Relaxed structures from a DFT study of interstitial N at the threading edge (a-type) dislocation in AlN (P63mc)

They can include metastable forms and reference structures, such as a clean host or a free molecule. Learned potentials proposed many of the starting structures, and made any amorphous part.

The defect in the perfect supercell (Al336N337, charge -1), relaxed in r2SCAN:
673
Lattice="17.088 -18.8346 0 20.1949 18.8346 0 0 0 9.9566" pbc="T T T"
Al 17.088 14.948 0.127
N 34.176 -2.138 0.209
N 17.113 -16.999 1.877
N 15.539 -14.329 1.877
N 18.654 -14.328 1.88
N 21.753 -14.344 1.883
N 23.305 -11.656 1.885
N 10.87 -11.647 1.882
N 13.981 -11.646 1.881
N 17.092 -11.646 1.882
N 20.202 -11.648 1.883
N 9.317 -8.961 1.884
N 12.426 -8.96 1.884
N 15.535 -8.96 1.884
N 18.645 -8.961 1.884
N 21.752 -8.963 1.885
N 24.857 -8.969 1.885
N 7.764 -6.275 1.884
N 10.872 -6.274 1.885
N 13.981 -6.274 1.885
N 17.089 -6.274 1.885
N 20.198 -6.275 1.885
N 23.305 -6.277 1.885
N 26.41 -6.28 1.885
N 29.515 -6.288 1.886
N 6.21 -3.587 1.883
N 9.318 -3.586 1.885
N 12.426 -3.587 1.885
N 15.535 -3.587 1.886
N 18.643 -3.588 1.886
N 21.751 -3.588 1.885
N 24.858 -3.589 1.884
N 27.965 -3.589 1.881
N 31.08 -3.598 1.878
N 1.566 -0.891 1.865
N 4.662 -0.895 1.879
N 7.766 -0.897 1.884
N 10.872 -0.899 1.885
N 13.98 -0.9 1.886
N 17.088 -0.9 1.886
N 20.196 -0.9 1.886
N 23.303 -0.899 1.884
N 26.407 -0.897 1.88
N 29.503 -0.893 1.865
N 32.557 -0.821 1.91
N 35.795 -0.821 1.909
N 3.114 1.802 1.879
N 6.215 1.795 1.883
N 9.32 1.791 1.885
N 12.426 1.788 1.887
N 15.534 1.787 1.887
N 18.642 1.787 1.887
N 21.749 1.788 1.885
N 24.854 1.792 1.883
N 27.956 1.8 1.879
N 31.044 1.835 1.877
N 34.176 1.826 1.858
N 7.768 4.484 1.885
N 10.872 4.477 1.886
N 13.98 4.473 1.887
N 17.088 4.473 1.888
N 20.196 4.474 1.887
N 23.302 4.479 1.885
N 26.405 4.488 1.883
N 29.503 4.505 1.881
N 32.618 4.505 1.877
N 9.321 7.172 1.886
N 12.424 7.16 1.887
N 15.533 7.157 1.888
N 18.642 7.158 1.888
N 21.751 7.162 1.887
N 24.853 7.175 1.885
N 27.956 7.185 1.883
N 13.973 9.837 1.888
N 17.088 9.838 1.891
N 20.202 9.838 1.888
N 10.873 9.859 1.887
N 23.302 9.861 1.886
N 26.405 9.87 1.885
N 15.516 12.503 1.889
N 18.659 12.503 1.889
N 21.748 12.548 1.886
N 24.853 12.557 1.884
N 20.184 15.238 1.878
N 23.299 15.247 1.881
N 17.088 15.057 2.025
Al 34.176 -1.829 2.204
Al 13.981 -15.232 2.461
Al 17.095 -15.224 2.47
Al 20.195 -15.242 2.469
Al 21.749 -12.553 2.473
Al 12.426 -12.545 2.469
Al 15.535 -12.545 2.47
Al 18.645 -12.544 2.472
Al 10.872 -9.858 2.473
Al 13.98 -9.858 2.472
Al 17.089 -9.858 2.473
Al 20.198 -9.859 2.474
Al 23.304 -9.864 2.474
Al 26.408 -9.868 2.475
Al 9.317 -7.17 2.474
Al 12.426 -7.17 2.474
Al 15.535 -7.17 2.474
Al 18.644 -7.171 2.474
Al 21.752 -7.171 2.475
Al 24.859 -7.174 2.475
Al 27.963 -7.178 2.475
Al 4.653 -4.482 2.472
Al 7.761 -4.482 2.474
Al 10.87 -4.482 2.474
Al 13.98 -4.482 2.475
Al 17.089 -4.483 2.475
Al 20.198 -4.483 2.475
Al 23.308 -4.483 2.474
Al 26.416 -4.484 2.472
Al 29.523 -4.484 2.467
Al 3.102 -1.79 2.466
Al 6.208 -1.792 2.472
Al 9.316 -1.794 2.474
Al 12.425 -1.795 2.475
Al 15.534 -1.795 2.476
Al 18.644 -1.795 2.475
Al 21.753 -1.795 2.474
Al 24.861 -1.794 2.472
Al 27.967 -1.792 2.466
Al 31.066 -1.785 2.455
Al 1.55 0.903 2.461
Al 4.657 0.899 2.47
Al 7.763 0.896 2.473
Al 10.871 0.894 2.475
Al 13.98 0.893 2.476
Al 17.089 0.893 2.476
Al 20.198 0.893 2.475
Al 23.306 0.894 2.474
Al 26.413 0.896 2.47
Al 29.52 0.901 2.461
Al 32.614 0.943 2.455
Al 35.738 0.943 2.455
Al 6.212 3.588 2.473
Al 9.317 3.584 2.475
Al 12.425 3.581 2.476
Al 15.534 3.58 2.477
Al 18.643 3.58 2.477
Al 21.751 3.581 2.475
Al 24.858 3.585 2.473
Al 27.963 3.591 2.47
Al 31.062 3.61 2.47
Al 7.766 6.277 2.475
Al 10.87 6.27 2.477
Al 13.978 6.268 2.477
Al 17.088 6.267 2.478
Al 20.198 6.268 2.477
Al 23.305 6.271 2.475
Al 26.409 6.28 2.473
Al 29.511 6.29 2.472
Al 12.421 8.954 2.478
Al 15.532 8.953 2.479
Al 18.644 8.953 2.479
Al 21.754 8.955 2.478
Al 24.855 8.968 2.475
Al 27.959 8.975 2.474
Al 13.969 11.631 2.482
Al 17.088 11.639 2.478
Al 20.207 11.632 2.481
Al 23.3 11.658 2.475
Al 26.404 11.663 2.474
Al 15.503 14.291 2.524
Al 18.672 14.292 2.524
Al 21.74 14.352 2.467
Al 20.198 17.05 2.455
N 31.046 -1.808 4.345
N 34.176 -1.8 4.277
N 32.621 0.943 4.344
N 35.731 0.943 4.344
N 20.218 17.028 4.345
N 13.981 -15.224 4.364
N 17.094 -15.225 4.368
N 20.197 -15.24 4.369
N 21.75 -12.552 4.373
N 12.426 -12.54 4.369
N 15.536 -12.54 4.369
N 18.646 -12.542 4.371
N 10.872 -9.855 4.372
N 13.981 -9.854 4.372
N 17.09 -9.855 4.373
N 20.198 -9.857 4.373
N 23.303 -9.864 4.374
N 26.408 -9.87 4.375
N 9.318 -7.169 4.374
N 12.426 -7.168 4.374
N 15.535 -7.168 4.374
N 18.643 -7.169 4.374
N 21.751 -7.171 4.374
N 24.857 -7.176 4.375
N 27.961 -7.182 4.375
N 4.659 -4.484 4.372
N 7.765 -4.482 4.373
N 10.872 -4.481 4.374
N 13.98 -4.481 4.375
N 17.089 -4.481 4.375
N 20.197 -4.482 4.375
N 23.304 -4.484 4.374
N 26.41 -4.487 4.372
N 29.512 -4.493 4.37
N 3.11 -1.792 4.367
N 6.213 -1.793 4.372
N 9.319 -1.793 4.374
N 12.426 -1.794 4.375
N 15.534 -1.794 4.375
N 18.642 -1.794 4.375
N 21.75 -1.795 4.374
N 24.856 -1.795 4.372
N 27.959 -1.795 4.367
N 1.555 0.902 4.363
N 4.661 0.899 4.37
N 7.766 0.897 4.373
N 10.872 0.895 4.375
N 13.98 0.894 4.376
N 17.088 0.893 4.376
N 20.196 0.893 4.375
N 23.303 0.894 4.373
N 26.409 0.897 4.37
N 29.515 0.901 4.363
N 6.214 3.589 4.373
N 9.319 3.584 4.375
N 12.426 3.582 4.376
N 15.534 3.58 4.377
N 18.642 3.58 4.376
N 21.75 3.582 4.375
N 24.856 3.585 4.373
N 27.96 3.592 4.369
N 31.063 3.609 4.368
N 7.767 6.277 4.374
N 10.871 6.271 4.376
N 13.979 6.268 4.377
N 17.088 6.267 4.377
N 20.197 6.268 4.376
N 23.304 6.272 4.375
N 26.408 6.28 4.373
N 29.512 6.291 4.371
N 12.422 8.955 4.377
N 15.532 8.954 4.378
N 18.643 8.954 4.378
N 21.753 8.957 4.377
N 24.855 8.968 4.375
N 27.959 8.976 4.373
N 13.973 11.638 4.38
N 17.088 11.642 4.378
N 20.202 11.639 4.38
N 23.302 11.655 4.375
N 26.406 11.662 4.374
N 15.506 14.318 4.408
N 18.669 14.318 4.408
N 21.752 14.344 4.369
Al 32.623 -0.883 4.843
Al 35.729 -0.883 4.843
Al 17.088 15.253 4.891
Al 17.085 -17.028 4.953
Al 15.535 -14.34 4.956
Al 18.643 -14.34 4.96
Al 21.747 -14.348 4.961
Al 10.873 -11.652 4.961
Al 13.981 -11.652 4.96
Al 17.089 -11.652 4.961
Al 20.197 -11.653 4.962
Al 23.303 -11.658 4.963
Al 9.318 -8.964 4.963
Al 12.426 -8.963 4.962
Al 15.535 -8.964 4.962
Al 18.643 -8.964 4.963
Al 21.751 -8.965 4.964
Al 24.857 -8.968 4.964
Al 7.763 -6.275 4.963
Al 10.871 -6.275 4.963
Al 13.98 -6.275 4.963
Al 17.089 -6.276 4.964
Al 20.198 -6.276 4.964
Al 23.306 -6.277 4.964
Al 26.413 -6.278 4.963
Al 29.517 -6.281 4.965
Al 6.208 -3.586 4.962
Al 9.316 -3.586 4.963
Al 12.425 -3.587 4.964
Al 15.534 -3.588 4.964
Al 18.644 -3.588 4.964
Al 21.753 -3.588 4.964
Al 24.861 -3.587 4.962
Al 27.968 -3.587 4.959
Al 31.064 -3.585 4.967
Al 1.547 -0.894 4.953
Al 4.655 -0.895 4.959
Al 7.762 -0.897 4.962
Al 10.871 -0.898 4.964
Al 13.98 -0.899 4.965
Al 17.089 -0.9 4.965
Al 20.198 -0.9 4.964
Al 23.307 -0.899 4.963
Al 26.415 -0.897 4.96
Al 29.522 -0.895 4.953
Al 3.102 1.797 4.956
Al 6.21 1.794 4.961
Al 9.317 1.791 4.964
Al 12.425 1.789 4.965
Al 15.534 1.788 4.966
Al 18.643 1.788 4.965
Al 21.752 1.789 4.964
Al 24.86 1.791 4.961
Al 27.967 1.795 4.956
Al 31.072 1.806 4.953
Al 34.176 1.807 4.954
Al 7.765 4.483 4.963
Al 10.871 4.479 4.965
Al 13.98 4.477 4.966
Al 17.088 4.476 4.966
Al 20.197 4.477 4.965
Al 23.305 4.479 4.964
Al 26.41 4.485 4.961
Al 29.514 4.494 4.96
Al 32.622 4.494 4.956
Al 9.32 7.173 4.965
Al 12.425 7.166 4.966
Al 15.534 7.164 4.967
Al 18.642 7.164 4.967
Al 21.751 7.166 4.966
Al 24.855 7.174 4.964
Al 27.96 7.181 4.962
Al 10.874 9.862 4.965
Al 13.978 9.851 4.968
Al 17.088 9.853 4.967
Al 20.198 9.852 4.968
Al 23.301 9.864 4.965
Al 26.406 9.869 4.963
Al 15.531 12.536 4.979
Al 18.644 12.536 4.978
Al 21.746 12.555 4.964
Al 24.851 12.559 4.963
Al 23.296 15.249 4.958
Al 20.199 15.25 4.967
N 32.581 -0.859 6.727
N 35.77 -0.858 6.727
N 17.098 -17.02 6.849
N 31.059 1.814 6.849
N 17.088 15.256 6.83
N 15.536 -14.336 6.855
N 18.649 -14.335 6.857
N 21.752 -14.345 6.861
N 20.2 -11.65 6.861
N 23.305 -11.657 6.863
N 10.871 -11.649 6.86
N 13.981 -11.648 6.859
N 17.091 -11.649 6.86
N 9.318 -8.962 6.862
N 12.426 -8.961 6.862
N 15.535 -8.961 6.862
N 18.644 -8.962 6.863
N 21.752 -8.964 6.863
N 24.857 -8.969 6.864
N 7.764 -6.275 6.863
N 10.872 -6.274 6.863
N 13.981 -6.274 6.863
N 17.089 -6.275 6.863
N 20.198 -6.276 6.864
N 23.305 -6.277 6.863
N 26.411 -6.28 6.863
N 29.517 -6.282 6.865
N 6.21 -3.586 6.862
N 9.318 -3.586 6.863
N 12.426 -3.587 6.864
N 15.535 -3.587 6.864
N 18.643 -3.588 6.864
N 21.751 -3.588 6.864
N 24.859 -3.589 6.862
N 27.967 -3.59 6.86
N 31.072 -3.588 6.865
N 1.556 -0.89 6.853
N 4.659 -0.895 6.859
N 7.765 -0.897 6.862
N 10.872 -0.899 6.864
N 13.98 -0.9 6.865
N 17.088 -0.9 6.865
N 20.197 -0.9 6.864
N 23.304 -0.899 6.863
N 26.41 -0.897 6.859
N 29.513 -0.892 6.853
N 3.111 1.802 6.856
N 6.214 1.795 6.861
N 9.319 1.791 6.863
N 12.426 1.788 6.865
N 15.534 1.787 6.865
N 18.642 1.787 6.865
N 21.749 1.789 6.864
N 24.855 1.792 6.861
N 27.958 1.8 6.856
N 34.176 1.804 6.856
N 7.768 4.484 6.863
N 10.873 4.478 6.865
N 13.98 4.475 6.865
N 17.088 4.474 6.866
N 20.196 4.475 6.865
N 23.302 4.48 6.863
N 26.406 4.488 6.861
N 29.508 4.498 6.857
N 32.62 4.498 6.855
N 9.321 7.172 6.864
N 12.426 7.164 6.865
N 15.533 7.16 6.866
N 18.642 7.16 6.866
N 21.749 7.165 6.865
N 24.853 7.175 6.863
N 27.957 7.183 6.861
N 13.979 9.849 6.866
N 17.088 9.845 6.867
N 20.196 9.85 6.865
N 10.874 9.861 6.865
N 23.3 9.863 6.864
N 26.405 9.87 6.863
N 15.536 12.533 6.871
N 18.639 12.534 6.871
N 21.746 12.554 6.865
N 24.852 12.558 6.863
N 20.191 15.248 6.865
N 23.296 15.247 6.86
Al 34.176 -1.73 7.229
Al 13.981 -15.242 7.445
Al 17.09 -15.236 7.445
Al 20.194 -15.242 7.448
Al 12.427 -12.55 7.448
Al 15.535 -12.549 7.448
Al 18.644 -12.548 7.449
Al 3.096 -1.79 7.446
Al 27.973 -1.792 7.446
Al 31.096 -1.776 7.42
Al 1.548 0.905 7.442
Al 4.655 0.899 7.448
Al 26.414 0.897 7.448
Al 29.521 0.903 7.442
Al 32.617 0.895 7.443
Al 35.735 0.896 7.443
Al 27.964 3.591 7.448
Al 31.067 3.598 7.445
Al 29.513 6.286 7.449
Al 15.548 14.348 7.44
Al 18.628 14.348 7.44
Al 20.168 17.059 7.42
Al 21.749 -12.553 7.451
Al 10.872 -9.86 7.451
Al 13.98 -9.86 7.451
Al 17.089 -9.86 7.451
Al 20.198 -9.86 7.452
Al 23.304 -9.864 7.453
Al 26.409 -9.867 7.454
Al 9.317 -7.171 7.452
Al 12.426 -7.171 7.452
Al 15.535 -7.171 7.452
Al 18.644 -7.171 7.453
Al 21.752 -7.172 7.453
Al 24.86 -7.174 7.453
Al 27.966 -7.176 7.454
Al 4.651 -4.481 7.451
Al 7.761 -4.482 7.452
Al 10.87 -4.482 7.453
Al 13.98 -4.483 7.453
Al 17.089 -4.483 7.453
Al 20.199 -4.483 7.453
Al 23.308 -4.483 7.452
Al 26.418 -4.483 7.451
Al 29.527 -4.481 7.456
Al 6.206 -1.792 7.45
Al 9.316 -1.794 7.452
Al 12.425 -1.794 7.454
Al 15.534 -1.795 7.454
Al 18.644 -1.795 7.454
Al 21.753 -1.795 7.453
Al 24.863 -1.794 7.451
Al 7.763 0.896 7.452
Al 10.871 0.894 7.454
Al 13.98 0.893 7.454
Al 17.089 0.893 7.454
Al 20.198 0.893 7.454
Al 23.306 0.894 7.452
Al 6.211 3.588 7.451
Al 9.318 3.584 7.453
Al 12.425 3.582 7.455
Al 15.534 3.581 7.455
Al 18.643 3.581 7.455
Al 21.751 3.582 7.453
Al 24.858 3.585 7.451
Al 7.766 6.277 7.453
Al 10.871 6.272 7.454
Al 13.979 6.269 7.455
Al 17.088 6.268 7.455
Al 20.197 6.269 7.455
Al 23.304 6.273 7.453
Al 26.409 6.28 7.451
Al 12.425 8.959 7.455
Al 15.533 8.956 7.456
Al 18.643 8.956 7.456
Al 21.751 8.96 7.454
Al 24.854 8.969 7.453
Al 27.959 8.974 7.452
Al 13.979 11.648 7.453
Al 17.088 11.642 7.461
Al 20.196 11.648 7.453
Al 23.297 11.66 7.453
Al 26.404 11.663 7.452
Al 21.736 14.355 7.456
N 34.176 -1.222 8.968
N 13.981 -15.214 9.34
N 17.105 -15.206 9.342
N 20.201 -15.238 9.348
N 12.425 -12.537 9.347
N 15.537 -12.537 9.347
N 18.649 -12.536 9.348
N 3.099 -1.792 9.344
N 6.209 -1.792 9.35
N 27.97 -1.795 9.345
N 31.095 -1.791 9.326
N 1.563 0.908 9.342
N 4.663 0.899 9.347
N 26.407 0.897 9.348
N 29.506 0.907 9.342
N 32.573 0.978 9.345
N 35.779 0.979 9.345
N 27.957 3.594 9.348
N 31.052 3.628 9.343
N 29.508 6.297 9.348
N 15.518 14.258 9.338
N 18.658 14.259 9.338
N 20.169 17.045 9.326
N 21.751 -12.55 9.351
N 10.872 -9.854 9.35
N 13.981 -9.853 9.35
N 17.09 -9.853 9.351
N 20.199 -9.855 9.351
N 23.304 -9.863 9.352
N 26.407 -9.869 9.354
N 9.318 -7.168 9.352
N 12.426 -7.167 9.352
N 15.535 -7.167 9.352
N 18.644 -7.168 9.352
N 21.752 -7.17 9.352
N 24.857 -7.175 9.353
N 27.961 -7.18 9.353
N 4.653 -4.482 9.351
N 7.763 -4.481 9.352
N 10.871 -4.481 9.352
N 13.98 -4.481 9.353
N 17.089 -4.481 9.353
N 20.198 -4.482 9.353
N 23.306 -4.483 9.352
N 26.415 -4.485 9.351
N 29.528 -4.487 9.355
N 9.318 -1.793 9.352
N 12.426 -1.794 9.353
N 15.534 -1.794 9.354
N 18.643 -1.794 9.354
N 21.751 -1.795 9.352
N 24.86 -1.795 9.35
N 7.766 0.896 9.351
N 10.872 0.894 9.353
N 13.98 0.893 9.354
N 17.088 0.893 9.354
N 20.196 0.893 9.353
N 23.303 0.894 9.351
N 6.215 3.589 9.351
N 9.319 3.584 9.353
N 12.425 3.581 9.354
N 15.533 3.579 9.355
N 18.642 3.579 9.354
N 21.75 3.581 9.353
N 24.855 3.585 9.351
N 7.767 6.277 9.353
N 10.87 6.269 9.354
N 13.977 6.265 9.355
N 17.088 6.264 9.355
N 20.198 6.266 9.354
N 23.305 6.27 9.352
N 26.407 6.281 9.351
N 12.418 8.949 9.354
N 15.53 8.947 9.356
N 18.645 8.947 9.356
N 21.757 8.951 9.353
N 24.855 8.968 9.353
N 27.958 8.978 9.351
N 13.959 11.618 9.35
N 17.088 11.62 9.363
N 20.216 11.619 9.35
N 23.302 11.656 9.353
N 26.406 11.664 9.352
N 21.736 14.349 9.355
Al 17.108 -17 9.936
Al 15.537 -14.338 9.932
Al 18.65 -14.33 9.937
Al 21.75 -14.346 9.939
Al 10.871 -11.65 9.938
Al 13.981 -11.651 9.937
Al 17.09 -11.65 9.938
Al 23.303 -11.657 9.942
Al 20.2 -11.65 9.94
Al 9.317 -8.963 9.941
Al 12.426 -8.963 9.94
Al 15.535 -8.963 9.94
Al 18.644 -8.963 9.941
Al 21.752 -8.964 9.942
Al 24.858 -8.968 9.942
Al 7.762 -6.274 9.941
Al 10.871 -6.275 9.941
Al 13.98 -6.275 9.942
Al 17.089 -6.275 9.942
Al 20.198 -6.275 9.942
Al 23.307 -6.276 9.942
Al 26.413 -6.277 9.941
Al 29.518 -6.281 9.942
Al 6.205 -3.585 9.94
Al 9.315 -3.586 9.941
Al 12.425 -3.587 9.942
Al 15.534 -3.588 9.943
Al 18.644 -3.588 9.943
Al 21.754 -3.587 9.942
Al 24.864 -3.587 9.94
Al 27.978 -3.586 9.937
Al 31.109 -3.585 9.932
Al 1.532 -0.893 9.922
Al 4.649 -0.896 9.936
Al 7.76 -0.897 9.94
Al 10.87 -0.899 9.942
Al 13.98 -0.9 9.943
Al 17.089 -0.9 9.943
Al 20.199 -0.9 9.943
Al 23.309 -0.899 9.941
Al 26.42 -0.898 9.936
Al 29.537 -0.894 9.922
Al 32.637 -0.857 9.945
Al 35.716 -0.856 9.945
Al 3.107 1.798 9.936
Al 6.211 1.794 9.939
Al 9.317 1.791 9.942
Al 12.425 1.788 9.943
Al 15.534 1.787 9.944
Al 18.643 1.787 9.944
Al 21.752 1.788 9.942
Al 24.859 1.791 9.94
Al 27.962 1.796 9.936
Al 31.049 1.833 9.936
Al 34.176 1.808 9.909
Al 7.766 4.483 9.942
Al 10.871 4.478 9.943
Al 13.979 4.475 9.944
Al 17.088 4.474 9.945
Al 20.197 4.475 9.944
Al 23.305 4.478 9.942
Al 26.408 4.486 9.94
Al 29.507 4.503 9.937
Al 32.619 4.497 9.933
Al 9.32 7.172 9.943
Al 12.423 7.162 9.944
Al 15.533 7.159 9.946
Al 18.643 7.159 9.945
Al 21.753 7.163 9.944
Al 24.855 7.175 9.942
Al 27.958 7.184 9.94
Al 13.972 9.838 9.945
Al 17.088 9.836 9.95
Al 20.204 9.839 9.945
Al 10.874 9.862 9.943
Al 23.301 9.864 9.942
Al 26.405 9.87 9.941
Al 15.51 12.491 9.944
Al 18.666 12.491 9.944
Al 21.745 12.555 9.942
Al 24.85 12.56 9.941
Al 20.154 15.251 9.932
Al 23.286 15.251 9.937
